Calculated properties

| Crystal | Space group | Case | Method | Remark | Result |
|---|---|---|---|---|---|
| α-aluminum(III) oxide | R-3c | Ge–Ge complex (Ge_Al–Ge_Al), charge -1, spin 1/2, about C1 symmetry, nucleus: Ge with 6 O at 2.05 to 2.31 Å, part of the defect, 3.43 Å from the atom with the most spin | r2SCAN on HSE06 geometries | this charge is never the stable one; the isotropic part lacks core polarization | isotropic ⁷³Ge hyperfine coupling a -6.41 MHz; axial ⁷³Ge hyperfine coupling b (A∥ = a + 2b) -0.08 MHz |
| HCl + In(OH)2(NHInF2(H2O))(H2O) → In(OH)2(NH2)(H2O) + InF2Cl(H2O) in aqueous solution | - | solutes in molecular (undissociated) form, 1 M in pure water, implicit solvation only | DLPNO-CCSD(T)/CBS//B3LYP-D4 plus ωB97M-V/SMD solvation | checked against only a few measurements | Gibbs energy of reaction at 25 °C -70.6 kJ/mol |